crystal	symmetry	system	functional	remark	result
gas-phase reaction Fe(dmbd)(CO)3 → Fe(dmbd)(CO)2 + CO	-	dmbd: 2,3-dimethylbutadiene	PBE0-D3(BJ)	-	R(Fe-C_LG) in the reactant, LG = leaving group 1.769 Å; cumulative Wiberg-Mayer bond order of the leaving ligand to the remaining fragment 0.85; relaxed stretching force constant of the bond being broken 306 N/m; total Bader charge of the departing ligand in the reactant complex -0.18 e; electronic dissociation energy to unrelaxed fragments 255 kJ/mol
first transition state in the aqueous cleavage of the Si-O bond of Si(CH3)3-OSi(OH)3 (a cluster model of a silylated oxide or low-k film) by H2O2 (keeping its O-O bond)	-	3 further explicit waters, etchant at 1 mol/L, associative path; at this point: Si-O forms and 2 H transfers	B3LYP-D4/C-PCM	-	Si-O bond distance (bond to the leaving group) 1.871 Å; imaginary frequency magnitude 206 cm-1; forming Si–O bond distance 1.981 Å; forming bond–leaving group bond angle 169 °
low-density a-InGaZnO4 (ρ = 4.75 g/cm³)	-	O atom (neighbours Zn at 1.90 Å (which has 3 O), Zn at 1.96 Å (4 O), In at 2.06 Å (3 O); 4.19 Å from the defect) at an O vacancy holding one H (charge 0; as H on metal; the missing O was bonded to 2 In and 1 Zn; nearest metals Zn at 1.7 Å, In at 2.3 Å, In at 2.4 Å, Ga at 3.2 Å and Ga at 3.7 Å)	LAK on r2SCAN geometries	not checked against measurements; a learned potential made the glass; this form is never the stable one in HSE06	isotropic component of the ¹⁷O hyperfine tensor -82.0 MHz; smallest-magnitude principal value of the ¹⁷O hyperfine tensor -65.0 MHz; intermediate-magnitude principal component of the oxygen-17 hyperfine interaction -65.0 MHz; largest-magnitude ¹⁷O A-tensor principal component -114 MHz
Sc at the Σ3 (111)[1-10] symmetric tilt grain boundary in fcc Cu	-	one solute atom per 0.66 nm²	DFT-PBEsol	only its sign in r2SCAN was checked against measurements	change in ideal work of separation per segregant atom, Rice-Wang thermodynamic model, segregant at its most favourable site on either fracture surface (negative if embrittling) -0.59 eV
otherwise H-covered Si(001)-2×1, strained by +1.5% in its plane	-	reaction Cl* + H* → HCl(g) (recombinative desorption; both atoms leave one Si atom) with both atoms from the first of two neighbouring top atoms that aren't dimerised (SiH-Cl and SiH-H), 2.44 nm² cell	r2SCAN+rVV10	-	transition-state interatomic distance of the H–Cl bond made in the reaction 1.45 Å; R(Si-H) in the transition-state geometry, bond broken 1.80 Å; R(Si-Cl) in the transition-state geometry, bond broken 2.90 Å; ν_i(TS), lower bound 132 cm-1
bare Ru(0001)	-	reaction Ru(EtCp)(NC4H4) → C11H12NRu* + H* (by C-H scission; Ru(EtCp)(NC4H4) = (ethylcyclopentadienyl)(pyrrolyl)ruthenium) at a full inhibitor layer of butanethiol (bound by BuSH → C4H9S* + ½ H2; 5.7 per nm²), less one molecule per cell,, 1.57 nm² cell	r2SCAN+rVV10	an unconfirmed saddle	C–H distance between the reacting atoms in the transition state 1.59 Å; H–Ru distance between the reacting atoms in the transition state 1.68 Å; C–Ru distance between the reacting atoms in the transition state 3.14 Å
monoclinic HfO2	P21/c	S on O's site, on the O site with 3 Hf neighbours at a mean 2.08 Å, net spin 1 μB at charge +1 and 0 μB at charge 0	HISS	it has rearranged away from the named sites; one charge is never the lowest (negative U); such values missed their lab check	free-to-bound emission linewidth at 0 K (electron capture in charge state +1) 0.64 eV
Cu native-oxide surrogate, Cu2O(100) with 5.6 bridging OH per square nanometer	-	MoO2Br2 adsorbed, 1.43 nm² periodic slab model	HSE06-D3(BJ)//r2SCAN+rVV10	not checked against measurements; an electron probably moves on adsorption	energy change on adsorption of the intact molecule (negative if bound) -1.38 eV